Simulation summary

Within PBE, cubic perovskite strontium titanate ((001) biaxial strain, ε_∥ = +1.5%, ε_⊥ = 0) is found to have a calculated min. direct gap of 2.108 eV. In the lab, unstrained SrTiO3 (Pm-3m) shows a smallest direct gap of 3.74 eV (photoelectrolysis quantum efficiency).